Crystal; Space group; System; Functional; ΔE vs. the undeformed cell [meV/atom]; Mean in-plane stress (negative in compression) [GPa]
L12 AlPt3; -; +1.6% biaxial strain parallel to (110), zero out-of-plane strain; MEAM (force field); 13.23; 8.724
BiMn2Na3O6; C2, monoclinic; +0.75% (001) biaxial strain; MACE-MPA-0 (machine-learned potential); 1.047; 1.706